DFT results

hexagonal PbPdCa (P-62m, hexagonal) | DFT (PBEsol) | average DOS within approximately ±0.4 eV of the Fermi level: 0.441 states/eV per atom
hexagonal Al2La2I (P63/mmc, hexagonal) | r2SCAN meta-GGA | average DOS within approximately ±0.4 eV of the Fermi level: 0.413 states/eV per atom
monoclinic SnGe15 (Cm, monoclinic) | GFN1-xTB (tight binding) | average DOS within approximately ±0.4 eV of the Fermi level: 0.094 states/eV per atom
tetragonal Pt2Si (I4/mmm, tetragonal) | revTPSS | average DOS within approximately ±0.4 eV of the Fermi level: 0.266 states/eV per atom
AlCu (R-3m), Ag substituting for Cu, 1 in 16 | DFT (PBE) | average DOS within approximately ±0.4 eV of the Fermi level: 0.318 states/eV per atom
tetragonal RuHfSr2O6 (I4/m, tetragonal), neutral V_Sr, supercell size: 30 atoms | DFT (PBE) (remark: doubtful) | average DOS within approximately ±0.4 eV of the Fermi level: 0.550 states/eV per atom | total magnetization of the cell: 0.000 μ_B | maximum atom-resolved spin moment: 0.001 μ_B
monoclinic Al4PtIr2 (C2/m, monoclinic) | DFT (PBE) | average DOS within approximately ±0.4 eV of the Fermi level: 0.486 states/eV per atom
SrPd2As2 (I4/mmm), neutral As vacancy, 25-atom cell | TPSS | average DOS within approximately ±0.4 eV of the Fermi level: 0.452 states/eV per atom
RbOs2O6 (I41/amd), Ru substituting for Os, 1 in 8 | DFT (PBEsol) (remark: doubtful: the average over energy may be far from the value at the Fermi level itself, and can even change the other way) | average DOS within approximately ±0.4 eV of the Fermi level: 0.616 states/eV per atom
CuZnAl4 (I422) | DFT (PBE) | average DOS within approximately ±0.4 eV of the Fermi level: 0.274 states/eV per atom
orthorhombic Mo2C | revPBE | average DOS within approximately ±0.4 eV of the Fermi level: 0.583 states/eV per atom
orthorhombic Al12NbTaTi2 (Pmmm, orthorhombic) | DFT-LDA | average DOS within approximately ±0.4 eV of the Fermi level: 0.316 states/eV per atom
monoclinic Si2CGe (Cm, monoclinic), B_C (site 1 of 3), doped with 11.1% boron | DFT-LDA | average DOS within approximately ±0.4 eV of the Fermi level: 0.110 states/eV per atom
orthorhombic OsB2, Mo_Os, 1/8 substitution | DFT (PBE) | average DOS within approximately ±0.4 eV of the Fermi level: 0.197 states/eV per atom
Hf2CN (P2/m), neutral Hf vacancy (site 4 of 4), 24-atom cell | DFT (PBEsol) | average DOS within approximately ±0.4 eV of the Fermi level: 0.184 states/eV per atom
orthorhombic ScYbSi2 (Amm2, orthorhombic), Ga_Si (8-fold site), with 6.25% gallium and +0.75% equibiaxial strain parallel to (100) in the ordered crystal's frame | DFT (PBE) | average DOS within approximately ±0.4 eV of the Fermi level: 0.585 states/eV per atom